Calculated properties

## Ta6CN2 (P312)
DFT-PBEsol results
ΔHf: -0.94 eV atom⁻¹

## ZrGaH3 (Cmcm)
DFT-PBEsol results
ΔHf: -0.32 eV atom⁻¹

## GeP, 2D form
DFT-PBEsol results
remark: doubtful: it includes the strain energy of another functional's geometry
ΔHf: 0.02 eV atom⁻¹

## In2Ga3As5 (C2)
DFT-r2SCAN results
ΔHf: -0.42 eV atom⁻¹

## orthorhombic Al2As2CsO7Rb (Imm2, orthorhombic)
DFT-r2SCAN results
ΔHf: -2.35 eV atom⁻¹

## monoclinic C3GeSi4Sn2 (Cm, monoclinic)
MACE-MPA-0 (machine-learned potential) results
remark: doubtful: it relaxed to a cell whose proportions differ from the given one's by over 8%
ΔHf: 0.29 eV atom⁻¹

## tetragonal Hf2N3Ti (I4/mmm, tetragonal)
DFT-PBE results
ΔHf: -1.67 eV atom⁻¹

## triclinic AsIn2O5 (P-1, triclinic)
DFT-PBE results
ΔHf: -1.37 eV atom⁻¹

## rhombohedral Cu3NbS3Se (R3m, rhombohedral)
DFT-PBE results
ΔHf: -0.60 eV atom⁻¹

## monoclinic SiSn (Cm, monoclinic)
AM05 results
remark: doubtful: it includes the strain energy of another functional's geometry
ΔHf: 0.13 eV atom⁻¹

## Ni2SbAs (P-6m2)
DFT (LDA) results
remark: doubtful: it includes the strain energy of another functional's geometry
ΔHf: -0.31 eV atom⁻¹

## Hf2ZrSnO8 (I-42m)
MACE-MPA-0 (machine-learned potential) results
ΔHf: -3.13 eV atom⁻¹

## SnGeSeTe (R3m)
optB88-vdW results
remark: doubtful: it includes the strain energy of another functional's geometry
ΔHf: -0.29 eV atom⁻¹

## hexagonal Ga2GePt6 (P-6, hexagonal)
PET-MAD-S 1.6 (machine-learned potential) results
ΔHf: -0.46 eV atom⁻¹

## trigonal C2CrMo (P-3m1, trigonal)
rev-vdW-DF2 results
remark: doubtful: it includes the strain energy of another functional's geometry
ΔHf: -0.01 eV atom⁻¹

## BiSbS3, sheet
LAK results
remark: doubtful: it includes the strain energy of another functional's geometry
ΔHf: -0.30 eV atom⁻¹

## SrCaN (P2/m)
DFT-r2SCAN results
ΔHf: -0.80 eV atom⁻¹

## cotunnite-type CaH2
DFT-PBEsol results
ΔHf: -0.62 eV atom⁻¹
observed: formation enthalpy = -186.2 kJ/mol (298 K)

## orthorhombic Si2TaY (Pmc2_1, orthorhombic)
MACE-MPA-0 (machine-learned potential) results
ΔHf: -0.53 eV atom⁻¹

## tetragonal AgIO4 (I-42m, tetragonal)
DFT-PBE results
remark: doubtful
ΔHf: -0.10 eV atom⁻¹

## trigonal CdHgS2 (P3m1, trigonal)
SevenNet-0 (machine-learned potential) results
ΔHf: -0.38 eV atom⁻¹

## orthorhombic Ge2O8SiTi (Pmmn, orthorhombic)
DFT-r2SCAN results
ΔHf: -2.45 eV atom⁻¹

## YScAl2Ga2N6 (Pmm2)
PET-OMAD-S (machine-learned potential) results
ΔHf: -1.05 eV atom⁻¹

## InSbSe3 (R3m)
rVV10 results
ΔHf: -0.37 eV atom⁻¹